DFT results

SG4 gives the (11-20) surface of In5NAs3Sb [R3m] (4.2 Å film) an E_vac − E_CBM of 3.63 eV.
optPBE-vdW predicts that the (001) surface of Al2O3 [C2/c] (11.6 Å film) has an E_vac − E_CBM of 2.76 eV. Experiment gives Al2O3 (phase not stated) an electron affinity of 1 eV.
PBEsol+D3(BJ) predicts that a (001) film of CsNaZnS2 (about 8 Å thick (on the ordered crystal's own axes)) has an E_vac − E_CBM of 2.29 eV.
rVV10 gives a sheet of MgSn2O3 [Pmmn] (2 layers) an E_vac − E_CBM of 2.89 eV.
optB86b-vdW predicts that a sheet of CdBr2 [R-3m] (1 layer) has an E_vac − E_CBM of 4.14 eV.
DFT (PBEsol) predicts that a (010) slab of orthorhombic Cd4ZnSe2Te3 [Imm2] (film 4.4 angstroms in thickness) has an E_vac − E_CBM of 3.67 eV.
DFT (PBEsol) gives a (10-11) slab of trigonal RaSb2O6 [P-31m] (film 11.0 angstroms in thickness) (remark: doubtful: the cell isn't fully relaxed) an E_vac − E_CBM of 4.44 eV.
hybrid DFT (HSE06) predicts that a (11-20) slab of rhombohedral Mg2Zn3STe4 [R3m] (film 6.4 angstroms in thickness) has an E_vac − E_CBM of 3.18 eV.
HLE16 predicts that the (010) surface of BiInO3 [Pna21] (11.3 Å film) has an E_vac − E_CBM of 3.65 eV.
HSE06+D3 predicts that a sheet of YInI6 [C2] (2 layers) has an E_vac − E_CBM of 4.43 eV.
HSEsol predicts that a (101) slab of tetragonal LuAgTe2 [P-42_1m] (film 7.7 angstroms in thickness) has an E_vac − E_CBM of 3.69 eV.
HSE12 gives a (100) slab of tetragonal InGaAl2P4 [I-42m] (film 5.6 angstroms in thickness) an E_vac − E_CBM of 3.88 eV.
DFT (r2SCAN) predicts that a (010) slab of monoclinic MgCu2SiSSe3 [Cm] (film 4.0 angstroms in thickness) has an E_vac − E_CBM of 3.18 eV.
DFT (r2SCAN) gives a (110) slab of monoclinic SrAsH [P2_1/m] (film 9.5 angstroms in thickness) an E_vac − E_CBM of 2.50 eV.
MVS gives a (001) slab of tetragonal MgBi2O6 [P4_2/mnm] (film 9.8 angstroms in thickness) an E_vac − E_CBM of 6.01 eV.
DFT (PBEsol) gives a (001) slab of LiScSi2O6 clinopyroxene [C2/c] (film 7.5 angstroms in thickness) an E_vac − E_CBM of 3.63 eV.
optPBE-vdW gives a (100) slab of tetragonal Cd4AsSe2I [I-42m] (film 15.6 angstroms in thickness) an E_vac − E_CBM of 4.37 eV.
r²SCAN+D3(BJ) gives a nanosheet of monoclinic Hf2ZrTi2S10 [C2/m] (N = 2 layers) an E_vac − E_CBM of 5.66 eV.
HISS gives a (001) slab of tetragonal zinc diarsenide (ZnAs2) [P4_32_12] (film 9.7 angstroms in thickness) an E_vac − E_CBM of 3.32 eV.
r²SCAN+D3(BJ)-ATM+SOC predicts that a nanosheet of monoclinic Mo4S5Se2Te [Pm] (N = 2 layers) (remark: doubtful) has an E_vac − E_CBM of 3.88 eV.
DFT (r2SCAN) gives a (11-20) slab of trigonal RbMgRhCl6 [P312] (film 6.2 angstroms in thickness) an E_vac − E_CBM of 5.91 eV.
vdW-DF-C09 gives a nanosheet of monoclinic ScSbSe3 [P2_1/m] (N = 2 layers) an E_vac − E_CBM of 4.66 eV.
vdW-DF-cx gives a nanosheet of monoclinic Bi2Sb2S3Te3 [P2/m] (N = 2 layers) an E_vac − E_CBM of 4.98 eV.
DFT (PBEsol) gives a (010) slab of monoclinic InGa4As5 [Cm] (film 6.1 angstroms in thickness) an E_vac − E_CBM of 4.79 eV.